[optB88-vdW//rev-vdW-DF2] reaction 1/2 [IrCl3]2(g) → Ir(s) + 3/2 Cl2(g) (remark: this method missed its lab check, putting depositions too far uphill): electronic energy change of the reaction, ΔE = 0.82 eV, reaction free energy at 200 °C with each gas at 1 bar = 0.20 eV, reaction free energy at 300 °C with each gas at 1 bar = 0.08 eV, reaction free energy at 400 °C with each gas at 1 bar = -0.04 eV
[optB88-vdW//rev-vdW-DF2] reaction RuCp2(g) + 25/3 O3(g) → Ru(s) + 10 CO2(g) + 5 H2O(g) (remark: this method missed its lab check, putting depositions too far uphill): electronic energy change of the reaction, ΔE = -64.25 eV, reaction free energy at 200 °C with each gas at 1 bar = -67.63 eV, reaction free energy at 300 °C with each gas at 1 bar = -68.43 eV, reaction free energy at 400 °C with each gas at 1 bar = -69.21 eV